DFT results

Within DFT (PBEsol), a (311) film of Au (about 9 Å thick, with Ag for the outermost Au) is found to have a density of states within about 0.2 eV of the Fermi level of 0.319 states/eV per atom. Al2NP in R-3m was studied in DFT (PBE), where its density of states within about 0.2 eV of the Fermi level equals 0.204 states/eV per atom and its mean Fermi velocity equals 8.188 10⁵ m/s. Within r2SCAN meta-GGA, the (10-10) surface of TiVC2 in R-3m (5.2 Å film) is found to have a density of states within about 0.2 eV of the Fermi level of 0.512 states/eV per atom. Within vdW-DF-cx, gamma''-FeN (remark: doubtful) is found to have a density of states within about 0.2 eV of the Fermi level of 0.665 states/eV per atom and a mean Fermi velocity of 3.613 10⁵ m/s. The (1 0 0) surface of TaV in Cmmm (8.0 Å thick) was studied in DFT (PBEsol), where its density of states within about 0.2 eV of the Fermi level equals 1.137 states/eV per atom. Within DFT (PBE), TaSi2 in I4/mmm is found to have a density of states within about 0.2 eV of the Fermi level of 0.274 states/eV per atom and a mean Fermi velocity of 7.662 10⁵ m/s. The (0001) surface of Pt2Ga3 in P-3m1 (5.3 Å film) was studied in r2SCAN meta-GGA (remark: doubtful), where its density of states within about 0.2 eV of the Fermi level equals 0.263 states/eV per atom. The (1 0 0) surface of PtNiSi2 in Pmn2_1 (8.8 Å thick) was studied in DFT (PBEsol), where its density of states within about 0.2 eV of the Fermi level equals 0.443 states/eV per atom.